First-principles data

compound  space group  system  method  remark  result
1T-tantalum disulphide  -  -  rMS-RPBEl  -  DOS within ~0.2 eV of EF 0.503 states/eV per atom; Fermi-surface average of vF 5.288 10⁵ m/s
Sr2CoAsO6  I4/m  -  DFT-PBEsol  not the ground state  compression modulus 158 GPa
MgAu2GeSe4  I-42m  -  DFT-PBEsol  -  ΔHf -0.30 eV per atom
dimanganese boride  I4/mcm  at 8 GPa  PBEsol+DMFT  -  largest persistent d-electron local moment in the paramagnet 0.299 μ_B; instantaneous d-shell moment (maximum over sites) 1.954 μ_B; quasi-particle mass in units of the bare band mass 1.433
Fe2YO  Imma  -1% uniaxial strain along [010]  DFT-PBEsol  -  d_max from O to its first coordination shell 1.930 angstrom; avg. transverse strain εT 0.343 %
V2Mn3CoSi2  R3m  -  MACE-MPA-0 (machine-learned potential)  -  c44 104.7 GPa; Poisson's ratio νH in the Hill approximation 0.302; longitudinal sound speed in the polycrystalline material 7.462 km/s; polycrystalline transverse sound velocity 3.975 km/s; Debye temperature derived from elastic moduli 589.8 K
TiIr2Al  Fm-3m  -  DFT-r2SCAN  -  crystal density 13.35 g cm⁻³; mean nearest-neighbor separation 2.647 angstrom; length of lattice vector a 6.114 angstrom; mean distance between the iridium site and the 8 closest atoms 2.647 angstrom
Ru4PtGa5  P4/mmm  -  DFT-HSE06  -  c33 372.0 GPa; c44 92.32 GPa; Poisson's ratio νH in the Hill approximation 0.312; longitudinal sound speed in the polycrystalline material 5.499 km/s; polycrystalline transverse sound velocity 2.875 km/s; Debye temperature derived from elastic moduli 400.7 K